Computed values

With PBEsol, we obtain for Sr substituting for Ba in Ba2Pt3ZnSi4 (C222) (1 in 6) a substitutional energy of -0.37 eV.